First-principles data

Compound	Symmetry	Case	Method	Remark	Result
AlAs2Ga3P2	Amm2	+2.4% uniaxial strain along [010]	PBE	-	strain energy per atom 4.233 meV per atom; uniaxial stress (tension positive) 2.638 GPa
α-CuInSe2	-	+1.5% biaxial strain in the (001) plane, other dimensions held	PBEsol	-	strain energy per atom 4.391 meV per atom; average in-plane stress (tensile positive) 1.885 GPa
AsGa6P2Sb3	Pm	-1.6% biaxial strain in the (001) plane	PET-MAD-S 1.6 (machine-learned potential)	-	strain energy per atom 5.405 meV per atom; average in-plane stress (tensile positive) -2.244 GPa
GeSi7	P-43m	-1% uniaxial strain along [111]	GFN1-xTB (tight binding)	-	strain energy per atom 0.941 meV per atom; uniaxial stress (tension positive) -1.352 GPa
ClCu	I41/amd	+2.4% uniaxial strain along [100], other dimensions held	PBE	-	strain energy per atom 0.761 meV per atom; uniaxial stress (tension positive) 0.427 GPa
MoN	P63/mmc	-1% biaxial strain in the (0001) plane	PET-OMAD-S (machine-learned potential)	-	strain energy per atom 3.697 meV per atom; average in-plane stress (tensile positive) -6.146 GPa
HfSi8Ti2Zr	Cm	+2.4% biaxial strain in the (001) plane, other dimensions held	PBE	doubtful	strain energy per atom 18.60 meV per atom
InCu3O2	P2	+3.6% biaxial strain in the (001) plane	PET-MAD-S 1.6 (machine-learned potential)	-	strain energy per atom 5.178 meV per atom; average in-plane stress (tensile positive) 1.593 GPa
Na4O4Sn	P-1	-4.5% uniaxial strain along [001], other dimensions held	PBEsol	-	strain energy per atom 7.658 meV per atom; uniaxial stress (tension positive) -3.701 GPa
Ba2LaNbO6	C2/m	+2% biaxial strain in the (100) plane	PBE	-	strain energy per atom 9.295 meV per atom; average in-plane stress (tensile positive) 4.553 GPa
Mo4S7Se	P3m1	-4.5% biaxial strain in the (0001) plane	GFN1-xTB (tight binding)	doubtful: it relaxed to a cell whose proportions differ from the given one's by over 8%	strain energy per atom 45.56 meV per atom; average in-plane stress (tensile positive) -9.650 GPa
Al2NP	P3m1	-2.25% biaxial strain in the (10-10) plane, other dimensions held	PBE	-	strain energy per atom 14.29 meV per atom; average in-plane stress (tensile positive) -6.937 GPa
Co2Si2Zr	I4/mmm	+3% biaxial strain in the (001) plane	LDA	doubtful: it includes the strain energy of another functional's geometry	strain energy per atom 32.03 meV per atom
CdHgSTe	P3m1	+1.6% biaxial strain in the (0001) plane, other dimensions held	r2SCAN	-	strain energy per atom 4.329 meV per atom; average in-plane stress (tensile positive) 1.503 GPa
PbSn4Te5	I4/mmm	+3% uniaxial strain along [100], other dimensions held	PBEsol	-	strain energy per atom 7.109 meV per atom; uniaxial stress (tension positive) 2.352 GPa
AsSSbTe2	-	two-dimensional structure, -1% biaxial strain in its plane	PBE	-	strain energy per atom 1.646 meV per atom; mean in-plane 2D stress (positive = tensile) -0.975 N/m
AlBN2	P3m1	-1.6% biaxial strain in the (0001) plane	PBEsol	-	strain energy per atom 7.682 meV per atom; average in-plane stress (tensile positive) -9.535 GPa
6H-CdI2	P-3m1	+1.5% biaxial strain in the (0001) plane	PBE+D3(BJ)	-	strain energy per atom 2.447 meV per atom; average in-plane stress (tensile positive) 0.728 GPa
Mo3S4Te2	-	two-dimensional structure, -1.6% uniaxial strain along a shortest lattice vector	PBEsol	-	strain energy per atom 3.212 meV per atom; 2D uniaxial stress σ (positive in tension) -2.026 N/m
Ge3Si	P3m1	+2.4% biaxial strain in the (0001) plane	MACE-MPA-0 (machine-learned potential)	-	strain energy per atom 13.39 meV per atom; average in-plane stress (tensile positive) 3.760 GPa
Hg2SSe	P3m1	+1% uniaxial strain along [0001]	Stillinger-Weber (force field)	-	strain energy per atom 0.559 meV per atom; uniaxial stress (tension positive) 0.675 GPa
alpha-NaS	-	+3% uniaxial strain along [11-20]	PET-MAD-S 1.6 (machine-learned potential)	-	strain energy per atom 2.831 meV per atom; uniaxial stress (tension positive) 1.385 GPa
hexagonal GaP	-	+1.5% biaxial strain in the (0001) plane, other dimensions held	GFN1-xTB (tight binding)	-	strain energy per atom 5.197 meV per atom; average in-plane stress (tensile positive) 2.381 GPa
B6NP5	Cm	+4.5% shear strain between [100] and [010]	PET-OMAD-S+D3(BJ) (machine-learned potential)	-	strain energy per atom 10.89 meV per atom; shear stress τ 7.525 GPa
high-temperature clinoenstatite (MgSiO3)	C2/c	+2% uniaxial strain along [001]	PET-MAD-S 1.6 (machine-learned potential)	-	strain energy per atom 2.531 meV per atom; uniaxial stress (tension positive) 3.836 GPa
K3NbO9Ta2	P4/mmm	+2.25% shear strain between [100] and [001]	PBEsol	-	strain energy per atom 1.937 meV per atom; shear stress τ 2.203 GPa
LiNaS2	P3m1	+0.75% biaxial strain in the (0001) plane	PET-OMat-S (machine-learned potential)	-	strain energy per atom 0.526 meV per atom; average in-plane stress (tensile positive) 0.543 GPa
Cu2H2OS	Pm	+0.8% biaxial strain in the (001) plane	MACE-MPA-0 (machine-learned potential)	-	strain energy per atom 0.258 meV per atom; average in-plane stress (tensile positive) 0.420 GPa
brookite TiO2	Pbca	-4.5% biaxial strain in the (001) plane, other dimensions held	GFN1-xTB (tight binding)	-	strain energy per atom 44.20 meV per atom; average in-plane stress (tensile positive) -17.86 GPa
WPO5	Pnma	+1% biaxial strain in the (001) plane, other dimensions held	PET-OMAD-S (machine-learned potential)	-	strain energy per atom 3.143 meV per atom; average in-plane stress (tensile positive) 3.456 GPa
AlGa3Sb4	P-43m	-2.4% biaxial strain in the (110) plane	MACE-MPA-0+D3(BJ) (machine-learned potential)	-	strain energy per atom 11.47 meV per atom; average in-plane stress (tensile positive) -2.700 GPa
TaW2	Fmmm	-0.75% uniaxial strain along [010]	PET-OMAD-S (machine-learned potential)	-	strain energy per atom 0.750 meV per atom; uniaxial stress (tension positive) -1.890 GPa